Zr4N in Pm-3m, No. 221 by DFT-PBEsol → formation energy per atom -0.8 eV per atom
Mo3S4Se2 in P3m1, No. 156, lattice parameters set to Zr3S4Se2 values by rVV10 (remark: doubtful: two programs disagree under rVV10) → DOS near EF (about ±0.2 eV) 0.763 states/eV per atom, spin polarization near the Fermi level 89.37 %, maximum site-projected spin moment 1.716 Bohr magnetons
ordered Cd0.75Hg0.25Pt in I4/mmm, No. 139 by DFT (r2SCAN) → lowest zone-center optical phonon frequency (negative if imaginary) 66.11 cm^-1
InAl2NAs2 in Imm2, on the lattice of InAl2NP2 by HISS+SOC → theoretical bandgap energy 1.5 eV